DFT results

NaCaSb (P-62m, No. 189) by r2SCAN+rVV10 → lowest Γ-point optical vibrational wavenumber 72 1/cm, maximum zone-center phonon frequency with LO-TO splitting 228 1/cm
Li3CaNbO5 (P1, No. 1) by DFT-HSE06 → ΔH_f -2.57 eV atom⁻¹